Calculated properties

compound & symmetry & case & functional & remark & photon energy at which absorption reaches 1 per μm [eV] \\
\hline
K4 Mg1 Mo1 N4 & I222, No. 23 & gap: HSE06, wavelength: 589, thickness: 500 & PBEsol with independent particles and HSE06's gap, where absorption reaches 1 per μm & by direct transitions alone, 0.11 eV above the indirect gap & 3.21 \\
As1 Na1 & P2$_{1}$/c, No. 14 & gap: G0W0, wavelength: 589, thickness: 100 & r2SCAN with independent particles and G0W0's gap, where absorption reaches 1 per μm & by direct transitions alone, 0.06 eV above the indirect gap & 1.48 \\
Ca2 Cd2 P2 Te1 & R$\bar{3}$m, No. 166 & - & r2SCAN+rVV10 with independent particles and r2SCAN+rVV10's gap, where absorption reaches 1 per μm & - & 1.61 \\
As4 In1 Li1 Si2 & I$\bar{4}$, No. 82 & gap: HSE06, wavelength: 589, thickness: 500 & r2SCAN+rVV10 with independent particles and HSE06's gap, where absorption reaches 1 per μm & by direct transitions alone, 0.07 eV above the indirect gap & 1.80 \\
F2 O3 P4 Si2 & C2, No. 5 & - & r2SCAN+rVV10 with independent particles and HSE06's gap, where absorption reaches 1 per μm & - & 1.67 \\
K3Au3Sb2 & R-3m & - & r2SCAN+rVV10 with independent particles and r2SCAN+rVV10's gap, where absorption reaches 1 per μm & - & 1.14 \\
monoclinic GaAlO$_{3}$ & C2/m, No. 12 & - & an independent-particle absorption spectrum (r2SCAN, shifted to HSE06's gap) & by direct transitions alone, 0.12 eV above the indirect gap & 5.26 \\
I2 Sn2 Te1 & R$\bar{3}$m, No. 166 & - & r2SCAN+rVV10 with independent particles and HSE06's gap, where absorption reaches 1 per μm & - & 1.64 \\